Calculated properties

## Ta3NbNi8 (P3m1), +3% shear strain between [0001] and [1-100]
GGA-PBEsol results
density of states within about 0.4 eV of the Fermi level: 1.260 states/eV per atom
energy relative to the unstrained cell: 2.944 meV/atom
shear stress: 2.509 GPa

## HfNbSiGeO8 (Cm)
r²SCAN results
density of states within about 0.4 eV of the Fermi level: 0.225 states/eV per atom

## cubic copper diselenide
vdW-DF-cx results
density of states within about 0.4 eV of the Fermi level: 0.561 states/eV per atom

## ordered Nb0.25Ta0.75O2 (C2/m)
GGA-PBE results
remark: doubtful: the average over energy may be far from the value at the Fermi level itself, and can even change the other way
density of states within about 0.4 eV of the Fermi level: 0.416 states/eV per atom

## ordered Hf0.5Ti0.5V2H4 (I-4), at 8 gigapascals
r²SCAN results
density of states within about 0.4 eV of the Fermi level: 0.448 states/eV per atom

## Ti2Si4C5 (R-3m), in the Zr2Si4C5 lattice
r²SCAN results
density of states within about 0.4 eV of the Fermi level: 0.261 states/eV per atom

## spinel CoNi2S4 (Fd-3m), at 12 GPa
LDA results
density of states within about 0.4 eV of the Fermi level: 0.447 states/eV per atom

## Sr2HfRuO6 (P4/mbm)
GGA-PBE results
density of states within about 0.4 eV of the Fermi level: 0.261 states/eV per atom
spin polarisation near the Fermi level: -46.27 %
largest spin moment on one atom: 1.395 μB
energy relative to the I4/m order: 8.059 meV/atom

## NdLaCo10 (Pmmm)
GGA-PBE results
density of states within about 0.4 eV of the Fermi level: 2.076 states/eV per atom
largest spin moment on one atom: 2.662 μB

## HfWO4 (P2_1/c), +1% [010] uniaxial strain
WC results
density of states within about 0.4 eV of the Fermi level: 0.554 states/eV per atom

## Mo5Ge3 (I4/mcm)
revPBE results
density of states within about 0.4 eV of the Fermi level: 0.690 states/eV per atom

## AuCuSn2 (P3m1)
GGA-PBE results
density of states within about 0.4 eV of the Fermi level: 0.349 states/eV per atom